First-principles data

CsMgH3 [Pmmn, No. 59] by r2SCAN meta-GGA -> atomic volume 17.3 Å³ per atom
Ti3VMo [P2_1/m, No. 11] by r2SCAN meta-GGA -> atomic volume 16.2 Å³ per atom
SrAu3Ga4 [P4/mmm] by r2SCAN meta-GGA -> atomic volume 20.6 Å³ per atom
Ge2As2Te5 [P-3m1, No. 164] by r2SCAN+rVV10 -> atomic volume 27.3 Å³ per atom